DFT results

crystal  space group  method  result
Hf3Ti3GaSb2  P-62m  r²SCAN  R at λ = 450 nm 40 %; R at λ = 550 nm 47 %; R at λ = 633 nm 53 %; R at λ = 650 nm 54 %
ZrRb2S3  Cmcm  r2SCAN+rVV10  m_e* (DOS) 1.4 m0; N_c at room temperature 4.1e+19 cm⁻³; CB1–CB2 separation 0.97 eV; m_h 0.83 m0; hole density-of-states effective mass 1.7 m0; hole effective density of states (Nv) at room temperature 5.8e+19 cm⁻³